When orthorhombic NbTaB₄ (space group Pmmm) is calculated with HSEsol+SOC (remark: doubtful: it includes the strain energy of another functional's geometry), the energy per atom referenced to the P6/mmm atomic arrangement is -0.053 meV atom⁻¹.